MgCuP (space group #186), (11-20) face, 3.9-Å-thick slab
functional: r2SCAN+rVV10
surface energy per unit area: 1.3 J/m^2

Sr2AuBi (space group #225), (110) face, 13.9-Å-thick slab
functional: PBEsol
surface energy per unit area: 0.5 J/m^2

La2AgSn2 (space group #127), (100) face, 11.4-Å-thick slab
functional: PET-OMat-S (machine-learned potential)
surface energy per unit area: 0.8 J/m^2

CaCuBi (space group #186), (10-10) face, 8.0-Å-thick slab
functional: MACE-MPA-0 (machine-learned potential)
surface energy per unit area: 0.8 J/m^2

TiTa2Ru5Al2 (space group #123), (101) face, 12.1-Å-thick slab
functional: r2SCAN+rVV10
remark: doubtful: it includes the strain energy of another functional's geometry
surface energy per unit area: 3.4 J/m^2

Cd4S3Te (space group R3m), (11-20) surface, 10.6 Å film
functional: MACE-MPA-0 (machine-learned potential)
surface energy per unit area: 0.2 J/m^2

FePt3Cu2 (space group #65), (010) face, 17.5-Å-thick slab
functional: r2SCAN
surface energy per unit area: 2.1 J/m^2

WAgCu (space group #107), (110) face, 13.5-Å-thick slab
functional: HSE12
remark: doubtful: it includes the strain energy of another functional's geometry
surface energy per unit area: 1.9 J/m^2

TiTa2C2 (space group #15), (110) face, 13.3-Å-thick slab
functional: PBEsol
surface energy per unit area: 3.7 J/m^2

Hf2TiGe2 (space group #127), (101) face, 9.8-Å-thick slab
functional: PBEsol
surface energy per unit area: 2.3 J/m^2

MgScS2 (space group #166), (11-20) face, 9.0-Å-thick slab
functional: HSE06
remark: doubtful: it includes the strain energy of another functional's geometry
surface energy per unit area: 1.0 J/m^2

CsNaTe (space group #129), (100) face, 10.5-Å-thick slab
functional: LDA
remark: doubtful: it includes the strain energy of another functional's geometry
surface energy per unit area: 0.3 J/m^2

Sr2AlO4 (space group I4/mmm), (001) surface, 12.4 Å film
functional: SG4
remark: doubtful: it includes the strain energy of another functional's geometry
surface energy per unit area: 0.6 J/m^2

PbB2Se4 (space group #97), (100) face, 14.8-Å-thick slab
functional: r2SCAN+rVV10
surface energy per unit area: 0.4 J/m^2

MnNiSe2 (space group #164), (10-10) face, 6.3-Å-thick slab
functional: PET-OMat-S (machine-learned potential)
surface energy per unit area: 0.4 J/m^2

Pd6Ag2B (space group Fm-3m), (111) surface, 9.3 Å film
functional: r2SCAN
surface energy per unit area: 1.3 J/m^2